Calculated properties

With rev-vdW-DF2, we obtain for the reaction cyclo[C(CHC)CHCHCHCH]* → cyclo[C(CHC)CCHCHCH]* + H* on Ir(111) (remark: not checked against measurements) a surface reaction energy ΔE, each adsorbate in its own cell of 0.53 eV.
Calculations on the reaction O-H* + MoO2Cl2 → O-MoO2Cl* + HCl (first ligand exchange) on hydroxylated (010) surface of β-Ga2O3 with terminal and bridging OH densities of 5.8 and 5.8 nm⁻², respectively (lateral cell area of 1.37 nm²) with RPBE//r²SCAN+rVV10 (remark: not checked against measurements) yield a ΔE_ads before reaction (negative if bound) of -0.12 eV, a reaction energy ΔE, separated reactants → separated products of 0.17 eV, an energy of the separated products relative to the separated reactants, at the best site found of 0.14 eV, a reaction energy ΔE, separated reactants → adsorbed products (before desorption) of 0.33 eV and a desorption energy of the gas-phase product of -0.16 eV.
Calculations on an O atom (neighbours Ga at 1.85 Å (which has 4 O), Ga at 1.88 Å (3 O), Zn at 2.01 Å (5 O); 2.78 Å from the defect) at an O vacancy (charge 0; the missing O was bonded to 1 In, 1 Ga and 1 Zn; nearest metals Ga at 1.4 Å, In at 1.8 Å, Zn at 2.5 Å, In at 3.5 Å and In at 3.5 Å) in a-InGaZnO (In:Ga:Zn = 1:1:4) (1 eV smearing, energy calibration from the experimental ZnO peak position) with r²SCAN with half a core hole (remark: not checked against measurements; a learned potential made the glass) yield a X-ray absorption cross-section σ at O K-edge peak 1 of 2 of 1.50 Mb and an O K-edge absorption cross section at the 2nd of 2 peaks of 0.51 Mb.
Calculations on single Na atom on free-standing monolayer 1H-MoSe2 with a single Mo vacancy with HSE06+rVV10 on r²SCAN+rVV10 geometries (remark: not checked against measurements; leaving the opening costs more) yield an activation energy for penetration of the sheet from the site where it lands of 0.69 eV and an energy barrier for passing through the monolayer from its lowest-energy site of 0.97 eV.
With r²SCAN with semicore states, we obtain for an O atom (bonded to 2 In, 1 Ga and 1 Zn at 1.91 to 2.25 Å) in a-InGaZnO (In:Ga:Zn = 2:1:2) (defect-free quenched configuration #3) (remark: such values missed their lab check; a learned potential made the glass) a ¹⁷O C_Q of 1.91 MHz.
With CCSD(T)//ωB97X-D3(BJ), we obtain for gaseous SiCl2(OEt) (name: dichloro(ethoxo)silicon) (remark: not checked against measurements) a vertical ionization potential of 8.47 eV, an IE_ad of 7.10 eV, a vertical electron affinity (VEA) of 1.36 eV, an electron affinity E(optimized neutral) − E(optimized anion) of 2.57 eV and a vertical detachment energy (VDE) of the anion of 3.55 eV.
With LAK on r²SCAN geometries, we obtain for an O atom (bonded to 3 In and 1 Zn; 3.34 Å from the defect) at an O vacancy holding one H (charge +1; as H on metal; the missing O was bonded to 1 In and 3 Zn; nearest metals Zn at 1.7 Å, In at 2.2 Å, Zn at 2.4 Å, Zn at 2.5 Å and In at 3.3 Å) in a-In-Zn-O (cation ratio In:Zn = 1:1) (remark: such values missed their lab check; a learned potential made the glass) a ¹⁷O C_Q of -2.54 MHz.
Calculations on TaNi2Te2 in Pnma (relaxed using the r2SCAN functional, b the shortest axis and c the longest) with PBEsol (remark: without dispersion, so weakly bound layers or chains may lie too far apart) yield a ρλ along the a axis at constant λ of 16.3 ×10⁻¹⁶ Ω m², a ρλ along the b axis at constant λ of 15.3 ×10⁻¹⁶ Ω m², a ρλ along the c axis at constant λ of 322 ×10⁻¹⁶ Ω m² and a ρλ product (constant mean free path, from the direction-averaged conductivity) of 23.1 ×10⁻¹⁶ Ω m².
Calculations on a pair of neutral Li and Si atoms in vacuum (spin-polarized (unrestricted), lowest state found) with scalar-relativistic r²SCAN yield a 2M_S at R = 1.2 Å of 1, a 2M_S at R = 1.3 Å of 1, a 2M_S at R = 1.4 Å of 3, a 2M_S at R = 1.5 Å of 3, a 2M_S at R = 1.6 Å of 3 and a 2M_S at R = 1.8 Å of 3.
With LAK on r²SCAN geometries, we obtain for an O atom (neighbours In at 2.03 Å (which has 6 O), In at 2.06 Å (4 O), In at 2.39 Å (6 O), In at 2.42 Å (6 O); 2.51 Å from the defect) at an O vacancy holding two H (charge 0; as two H on metals; the missing O was bonded to 3 In; nearest metals In at 1.9 Å, In at 2.1 Å, In at 2.1 Å, In at 3.7 Å and In at 3.7 Å) in amorphous In-Ga oxide (In:Ga = 3:1) (remark: such values missed their lab check; a learned potential made the glass) a ¹⁷O C_Q of 2.62 MHz and an asymmetry parameter η of the electric field gradient tensor of 0.85.
Calculations on Br_O in low quartz (silica) (charge +1, atom: O with 2 Si at 1.58 to 1.65 Å, 3.2 Å from the defect) with PBEsol ΔSCF on r²SCAN geometries (remark: such values missed their lab check) yield a ΔEB(O 1s) relative to the perfect crystal of 1.31 eV.
Calculations on Te_Si in Si (silicon) (net spin moment: 0 μB for charge +2, 1 μB for charge +1) with HSE06 yield a charge-state transition level (+/2+) referenced to the VBM of 0.73 eV and a charge-state transition level (+/2+) under the CBM of 0.41 eV. Experiment gives Si (Fd-3m) a defect level above the valence band of 0.73 eV (for Te, double donor, Te+/Te2+ (A-center), optical threshold, approximate, photo-ESR) and a defect level below the conduction band of 198.8 meV, or 0.1988 eV (for Te, double donor, neutral centre (0/+), isolated, ground state 1s(A1)).
Calculations on F on O's site in amorphous InGaZnO4 of low density (5.24 g/cm³) (at an O site originally bonded to Ga at 1.87 Å, In at 2.11 Å, In at 2.15 Å) with DD-PBE0 (remark: a learned potential made the glass; not checked against measurements; one site in one model) yield a charge-state transition level (−/+) under the CBM of -0.22 eV.
With r2SCAN, we obtain for polar o-phase HfO2 with Ce on 12.5% of cation sites, the dopants occupying neighbouring cation planes one after another, perpendicular to the Pca2_1 c axis (polar–spacer layer exchange pathway, uniform ferroelectric switching in a Hf28Ce4O64 supercell at zero stress) (remark: not checked against measurements) an energy of the switched state relative to the initial state, with the dopant sites unchanged of 0.0 meV per formula unit and a Ps along c (ΔP/2) of 46.5 μC cm⁻².
With harmonic transition-state theory on RPBE//rev-vdW-DF2, we obtain for the reaction Ti(N(CH3)2)2Cl* → Ti(N(CH3)2)Cl* + N(CH3)2* on Si-terminated C49-TiSi2(021) (axes a < c < b) a log₁₀ of the forward rate constant kf (s⁻¹) at 200 °C of 12.8, a log₁₀ of the forward rate constant kf (s⁻¹) at 300 °C of 12.9, a log₁₀ of the forward rate constant kf (s⁻¹) at 400 °C of 12.9 and a lg(k_rev/s⁻¹) at 300 °C, site-normalised, unit coverages of 9.0.
With r²SCAN+rVV10, we obtain for the band of the antisymmetric N-C stretch of CH3 bonded to N (mixed with the skeletal bend at Al bonded to four N; one mode per cell) at the reacting site after the step SiMe3(NMe2) → SiMe3* + NMe2* on bare AlN(10-10) (0.9 nm² cell) (remark: not checked against measurements; the product may have lower forms) a per-cell infrared absorption intensity for light polarized normal to the surface of 0.3 km/mol.
Calculations on the gas-phase dissociative electron attachment e⁻ + TeCl(NMe2) → Te(NMe2) + Cl⁻ with PBE0-D3(BJ)//ωB97X-D3(BJ) (remark: not checked against measurements) yield a thermochemical threshold Eth(0 K) of -0.78 eV.
Calculations on HCN adsorbate on NiSi2(111), Si-terminated with detailed balance with unit sticking on optB88-vdW//rev-vdW-DF2 (remark: the same calculation in rev-vdW-DF2 missed its lab check on binding energies) yield a log10 of the rate constant for desorption in s⁻¹ at 200 °C of 8.2, a log10 of the rate constant for desorption in s⁻¹ at 300 °C of 9.7 and a log10 of the rate constant for desorption in s⁻¹ at 400 °C of 10.7.
With CCSD(T)//ωB97X-D3(BJ), we obtain for the reaction NBr2(g) → NBr(g) + Br(g) (remark: not checked against measurements) a bond cleavage energy at 0 K of 1.52 eV.
With r2SCAN, we obtain for an O atom (bonded to 1 In, 1 Ga and 2 Zn; 3.76 Å from the defect) at interstitial H (charge -1; as a hydroxyl; nearest metals Zn at 2.4 Å, Zn at 2.6 Å, In at 2.7 Å, In at 2.7 Å and Zn at 2.8 Å) in a-InGaZnO (In:Ga:Zn = 2:1:3) (remark: such values missed their lab check; a learned potential made the glass; it may ionize in a larger cell; metals trap two of the electrons, and in HSE06 such forms are almost never as stable as charge +1; includes a lasting rearrangement of the glass) a ¹⁷O C_Q of -2.48 MHz and an asymmetry parameter η of the electric field gradient tensor of 0.83.
Calculations on an O atom (bonded to 1 Ga and 3 Zn; to 1 Ga and 2 Zn without the defect; 2.60 Å from the defect) at interstitial H (charge -1; as H on metal; nearest metals Zn at 1.7 Å, In at 1.9 Å, Ga at 2.9 Å, Zn at 3.4 Å and Zn at 3.5 Å) in amorphous In-Ga-Zn oxide (In:Ga:Zn = 1:1:2) with r2SCAN (remark: not checked against measurements; a learned potential made the glass; usually not the lowest form at this charge; without the cell's charged background, about 0.2 eV higher per unit of positive charge; with the core hole its sign may differ) yield an O 1s XPS binding energy shift (initial-state approximation) referenced to the mean of all O sites in the defect-free film of 0.49 eV and an initial-state O 1s core-level binding energy shift relative to the same atom in the defect-free structure of 0.57 eV.
Calculations on an unsupported (-101) nanosheet comprising 8 cationic layers of m-Hf0.5Zr0.5O2 (P21/c) (alternating Hf and Zr planes, -1.5% biaxial strain, clean surfaces) with HSE06 on r²SCAN+rVV10 geometries (remark: not checked against measurements; the k-mesh can miss a band edge) yield a χ (bulk CBM, two-surface average) of 2.27 eV.
Calculations on tetrakis(ethylmethylamido)hafnium adsorbed on amorphous Al2O3 film surface with an areal OH density of 7.2/nm² (slab cell with a surface area of 2.22 nm²) with HSE06-D3(BJ)//r²SCAN+rVV10 (remark: not checked against measurements; includes a surface proton's move; one patch of a glass that a learned potential made; the slab has a lower form) yield an energy of molecular adsorption, with negative values meaning bound of -1.66 eV.
Calculations on the gas-phase dissociative ionization e⁻ + 4-CF3C6H4NH2 → C7H6F2N⁺ (SMILES Nc1ccc([C](F)F)cc1) + F + 2 e⁻ (parent molecule: 4-(trifluoromethyl)aniline) with ωB97M-V//ωB97X-D3(BJ) yield a thermochemical threshold Eth(0 K) of 11.09 eV.
Calculations on the electron-impact fragmentation of CF3OCHF2 gas into the cation CF3OCHF⁺ and the atomic anion F⁻ (parent molecule: difluoromethyl trifluoromethyl ether) with PBE0-D3(BJ)//ωB97X-D3(BJ) (remark: not checked against measurements) yield a thermochemical threshold Eth(0 K) of 9.85 eV.
Calculations on a full inhibitor layer of benzenethiol (bound by PhSH + NH2* → C6H5S* + NH3) on amorphous Si3N4 surface with 4.3 NH2 nm⁻² and 4.3 NH nm⁻² (1.16 nm² supercell, coverage of 3.4 molecules/nm²) with r²SCAN+rVV10 (remark: one patch of a glass that a learned potential made; the slab has a lower form; this layer may not form) yield a diameter of the largest gap after removing the most weakly bound molecule of 4.0 Å, a covered area fraction (van der Waals spheres) of 0.96, a largest opening diameter of 1.0 Å and a mean height of the topmost atoms of the molecules above the surface of 4.1 Å.
With LAK, we obtain for Ba3Ge2N2 in P21/m (relaxed using the r2SCAN functional, b the shortest axis and c the longest) (remark: without dispersion, so weakly bound layers or chains may lie too far apart) an average carrier speed at the Fermi level of 4.49 ×10⁵ m/s.
Calculations on an O atom (bonded to 4 In at 2.14 to 2.22 Å) in a-InGaZnO (In:Ga:Zn = 3:1:2) (defect-free quenched configuration #7) with r²SCAN with semicore states (remark: such values missed their lab check; a learned potential made the glass) yield a ¹⁷O C_Q of -2.03 MHz.
With r²SCAN+rVV10, we obtain for H2S/H:4H-SiC(0001), with each top-layer Si bonded to a single H (molecular adsorbate, areal density 1.02 nm⁻²) (remark: not checked against measurements) an adsorption energy E_ads (negative = exothermic) of -0.11 eV.
With B3LYP-D4/C-PCM, we obtain for the aqueous cleavage of the Si-H bond of Si(GeH3)F2-H (a cluster model of SiGe) by HF2⁻ (3 further explicit waters, etchant at 1 mol/L, associative path) (remark: this method missed its lab check) a free-energy increase ΔG at 25 °C between the two states identified by ωB97M-V as setting the barrier of 40.0 kJ mol⁻¹.
With LAK on r²SCAN geometries, we obtain for an In atom (bonded to 4 O; 3.83 Å from the defect) at interstitial H (charge +1; as a hydroxyl; nearest metals Zn at 2.2 Å, In at 2.6 Å, In at 2.7 Å, In at 2.8 Å and In at 2.9 Å) in amorphous In-Ga-Zn oxide (In:Ga:Zn = 10:1:1) (remark: such values missed their lab check, which had only other elements; a learned potential made the glass) a ¹¹⁵In C_Q of -141 MHz.
With r²SCAN+rVV10, we obtain for HfO2 with the monoclinic P21/c structure and dual cation substitution by Si (3.12%) and Ti (3.12%) (cell and ions relaxed to zero stress, single Hf30SiTiO64 SQS cell) (remark: not checked against measurements) a mean optical dielectric constant of 4.60.